* ZrHfO4 (Pc), substitutional F impurity at the O site adjacent to the O vacancy (F_O–V_O), polar orthorhombic phase, Hf and Zr in alternate (001) planes, charge 0, spin 1/2, on the O site with 2 Hf and 1 Zr at a mean 2.11 Å and the O site with 2 Hf and 2 Zr at a mean 2.19 Å, about C1 symmetry, nucleus: Hf with 5 O at 2.09 to 2.22 Å and 1 F at 2.19 Å, 3.21 Å from the atom with the most spin: PBEsol on HSE06 geometries net spin on the atom (in its Voronoi cell) 0.167 electrons
* alpha-quartz SiO2, substitutional Sn impurity at the Si site adjacent to a native O interstitial (Sn_Si–O_i), charge +1, spin 1/2, about C1 symmetry, nucleus: Si with 4 O at 1.61 to 1.62 Å, 3.67 Å from the atom with the most spin: HSE net spin on the atom (in its Voronoi cell) 0.000 electrons
* monoclinic HfO2 (P21/c), interstitial Mo, charge -3, spin 1/2, about C1 symmetry, nucleus: Hf with 7 O at 2.04 to 2.25 Å, 4.4 Å from the atom with the most spin: r2SCAN on HSE06 geometries (remark: this charge is never the stable one) net spin on the atom (in its Voronoi cell) 0.010 electrons
* diamond cubic Si (Fd-3m), Cu on Si's site, charge 0, spin 1/2, about Cs symmetry, nucleus: Si with 4 Si at 2.35 to 2.36 Å, 3.86 Å from the atom with the most spin, mean of 2 alike: DD-PBE0 on HSE06 geometries (remark: not the lowest state that a search found; not HSE06's ground state; may be spin-contaminated; sensitive to the k-mesh) net spin on the atom (in its Voronoi cell) 0.028 electrons
* monoclinic ZrO2 (P2_1/c), H in an interstitial position adjacent to H in an interstitial position (H_i–H_i), charge +1, spin 1/2, about C1 symmetry, nucleus: Zr with 7 O at 2.05 to 2.29 Å, 3.32 Å from the atom with the most spin: DD-PBE0 on HSE06 geometries (remark: this charge is never the stable one) net spin on the atom (in its Voronoi cell) 0.048 electrons
* 4H-SiC (P63mc), interstitial O next to interstitial O, 4H polytype, charge -1, spin 1/2, about C1 symmetry, nucleus: Si with 2 O at 1.63 to 1.75 Å and 3 C at 1.87 to 1.95 Å, 1.95 Å from the atom with the most spin: DD-PBE0 on HSE06 geometries (remark: this charge is never the stable one) net spin on the atom (in its Voronoi cell) 0.016 electrons
* β-Si3N4, substitutional Pt impurity at the Si site (Pt_Si), charge -1, spin 1/2, about C1 symmetry, nucleus: Si with 4 N at 1.65 to 1.75 Å, 3.09 Å from the atom with the most spin: DD-PBE0 on HSE06 geometries net spin on the atom (in its Voronoi cell) 0.002 electrons
* zinc-blende SiGe, Si vacancy adjacent to H in an interstitial position (V_Si–H_i), an ordered alloy, charge 0, spin 1/2, about Cs symmetry, nucleus: Si with 4 Ge at 2.39 to 2.42 Å, 5.96 Å from the atom with the most spin, mean of 2 alike: r2SCAN on HSE06 geometries net spin on the atom (in its Voronoi cell) 0.029 electrons